CuGa2Te4 (I-42m, tetragonal), neutral hydrogen interstitial, 35-atom cell, from the pure elements | PET-OMat-S (machine-learned potential) | defect formation energy 0.37 eV